Computed values

Mn3V2PtC2 (Cm, No. 8)
functional: LDA
D(E) averaged from about 0.4 eV below to about 0.4 eV above EF: 0.976 states/eV per atom
spin polarisation of the electronic states near the Fermi level: 2.95 %
largest local spin magnetic moment μ_spin: 1.641 μ_B

δ3-molybdenum mononitride, Re replacing Mo (Re_Mo) (site 1 of 2), 1 out of 16
functional: r²SCAN-L
D(E) averaged from about 0.4 eV below to about 0.4 eV above EF: 0.387 states/eV per atom

Pt5Al (C2/m, No. 12), Zn replacing Pt (Zn_Pt) (site 2 of 3), 1 out of 30
functional: BEEF-vdW
D(E) averaged from about 0.4 eV below to about 0.4 eV above EF: 0.720 states/eV per atom

Au2Bi3 (P6_3/mmc, No. 194), In replacing Au (In_Au), 1 out of 12
functional: r2SCAN
D(E) averaged from about 0.4 eV below to about 0.4 eV above EF: 0.366 states/eV per atom